(110) antifluorite Li2S surface (Fm-3m), film thickness 6.1 Å by DFT (PBEsol) => CBM depth below vacuum 2.20 eV